formula, symmetry, case, theory, remark, result
Ga6Al2NP7, Pm, -0.8% biaxial strain in the (100) plane, GFN1-xTB (tight binding), -, volume 20.8 Å³ per atom
1T-titanium ditelluride, "P3̄m1, No. 164", on the lattice of HfTe2, PBE+D3(BJ), doubtful, "resistivity times mean free path, ρλ (along c) 52.60 10⁻¹⁶ Ω m²"